Calculated properties

1. an O vacancy near the interface of HfO2 on Si(001), 0.3 Å into the amorphous HfO2 from interface 1, the upper (001) face of Si against HfO2: HSE (remark: one site in one model; one charge is only metastable; the defect moves or rebonds away from this site; a nearby site is lower; a lower structure may be missing; this method missed its lab check) ε(+2/0) − E_VBM, Si -0.21 eV
2. H_i near the SiO2/Si(001) interface in model 2, bonded to 2 Si (charge +1) or 1 Si (charge -1), 0.4 Å into Si from interface 2: TASK (remark: one site in one model; a metastable level in HSE06; the same calculation in HSE06 missed its lab check) ε(0/-1) − E_VBM, Si 0.53 eV
3. an N vacancy with added H near the interface of Si3N4 on Si(001), 0.1 Å into the Si from interface 1: TASK (remark: one site in one model; one charge is only metastable; includes a wider rearrangement of the stack; the same calculation in HSE06 missed its lab check) ε(+2/+1) − E_VBM, Si -0.38 eV, ε(+1/0) − E_VBM, Si -0.52 eV
4. V_O near the interfaces of a Hf0.5Zr0.5O2/SiO2 bilayer on Si(001), 0.9 Å into the amorphous Hf0.5Zr0.5O2 from interface 3, the second interface of SiO2 with Hf0.5Zr0.5O2, at a site bonded to 1 Si + 2 Zr: TASK (remark: one site in one model; one charge is only metastable; the glass itself may hold the carrier; the same calculation in HSE06 missed its lab check) ε(+1/0) − E_VBM, Si -0.51 eV, ε(0/-1) − E_VBM, Si 1.14 eV